At the HSE06 level, FeAl6Ge2 [P-62m, #189] shows a C33 of 154.8 GPa, a C44 of 43.97 GPa, a Voigt-Reuss-Hill Poisson ratio ν_VRH of 0.263, a polycrystalline longitudinal sound velocity of 6.232 km s⁻¹, a transverse elastic wave velocity in the polycrystal of 3.533 km s⁻¹ and a θ_D from the mean sound velocity of 466.3 K.
According to EAM (force field), Fe5Co5PtNi [Imm2] has a bulk modulus B of 200 GPa.
At the HSEsol level, CoGa2 [P4/mmm, #123] shows a N(E) within ~0.2 eV of E_F of 0.349 states/eV per atom and a Fermi-surface average of v_F of 8.361 10⁵ m/s.
According to r2SCAN, RuCu2O2F4 [C2/m, #12] (at the lattice parameters of RuAg2O2F4) has an absorption edge at α = 10 μm⁻¹ of 0.802 eV, a R(589 nm) of 86.61 %, a n at 589 nm of 0.203, an optical extinction coefficient at a wavelength of 589 nm of 2.147, a n at 193 nm of 1.709 and an optical extinction coefficient at a wavelength of 193 nm of 0.437.
According to PET-OMat-S (machine-learned potential), Sn3Ge12Pb [P3m1, #156] (+0.5% uniaxial deformation along [11-20]) has an E_strained − E_unstrained of 0.109 meV per atom and a stress along the uniaxial loading direction (positive for tension) of 0.308 GPa.
According to PBEsol, ScPb2TaO6 [P4/mbm, #127] (-3% uniaxial deformation along [100]) has a cell volume per atom of 13 Å^3/atom.
At the LDA (VWN) level, IrTeBr [Pmmn, #59] shows a calculated band gap of 0.0 eV.
According to MACE-MPA-0 (machine-learned potential), LiCu2TaSeS3 [C2, #5] has a transverse elastic wave velocity in the polycrystal of 1.787 km s⁻¹ and a θ_D from the mean sound velocity of 204.0 K.
According to r2SCAN, ScTe [P6_3/mmc, #194] (ε_biax = +1.5% in the (10-10) plane, all other strains zero) has a N(E) within ~0.2 eV of E_F of 0.633 states/eV per atom, an E_strained − E_unstrained of 5.399 meV per atom and an average of the two in-plane principal stresses (tension taken as positive) of 2.193 GPa.
At the HSE06 level, InAl4P4As [R3m, #160] (at the lattice parameters of GaAl4P4As) shows a calculated E_g^dir of 2.972 eV.
According to r2SCAN, Co6HfTaTiSi6 [Fmm2, #42] (at p = 10 GPa) has a N(E) within ~0.4 eV of E_F of 0.444 states/eV per atom.
According to M11, GeI4 [I-42m, #121] (at p = 6 GPa) has a calculated E_g^dir of 6.287 eV.
At the MACE-MPA-0 (machine-learned potential) level, Ca2Cu2Zn [Immm, #71] (remark: without LO-TO splitting) shows a highest-frequency Γ mode without LO–TO splitting of 183 cm⁻¹.
According to PBEsol+SOC, TiFe3Al2 [P4/mmm, #123] ((001) plane strained biaxially by -1.2%) has a net magnetization of 0.2 Bohr magnetons per atom.
According to HSE06+D3(BJ), C3H5N3O4 [Cc] (at 3 GPa) has a calculated band gap of 4.9 eV.
At the SevenNet-0+D3(BJ) (machine-learned potential) level, Y4HfGe3O14 [R-3m, #166] shows a lowest optical-branch frequency at the BZ center (negative for an imaginary mode) of 32.39 cm⁻¹.